Simulation summary

the reaction IrCp(CO)2* → Ir(cyclo[CCHCHCHCH])(CO)2* + H* on Ir(211) precovered with 7.7 O per nm² (1.82 nm² cell) was studied in RPBE//rev-vdW-DF2 (remark: further bonds break past the saddle), where its transition-state energy relative to the gas-phase reactant equals 1.51 eV and its ETS(covered) − ETS(clean), both relative to the gas phase equals 3.52 eV.

the elementary step CH3CH2OH* → CH2CH2OH* + H* over Mo(110) in the presence of 1.7 adsorbed PhEt molecules per nm² (1.75 nm² cell, PhEt: ethylbenzene) was studied in optB88-vdW//rev-vdW-DF2 (remark: the same calculation in rev-vdW-DF2 missed its lab check on clean surfaces' barriers; the search may have missed a lower arrangement of the layer; any barrier to entering the layer is left out), where its transition-state energy relative to the gas-phase reactant equals -0.03 eV.

the reaction AlCl3* → AlCl2* + Cl* on Al/Ir-terminated IrAl(110) precovered with 7.8 Cl per nm² (1.02 nm² cell) was studied in RPBE//rev-vdW-DF2 (remark: the layer rearranges into a higher form than its reference, and a lower one may exist; only an estimate, as no saddle converged), where its transition-state energy relative to the gas-phase reactant equals 3.04 eV.

Within r2SCAN+rVV10//rev-vdW-DF2, the reaction HCOOH* → CHOH* + O* on Ru(0001) precovered with 0.6 p-cymene per nm² (1.59 nm² cell, cymene: p-cymene) (remark: the same calculation in rev-vdW-DF2 missed its lab check on clean surfaces' barriers; any barrier to entering the layer is left out) is found to have a transition-state energy relative to the gas-phase reactant of -0.50 eV.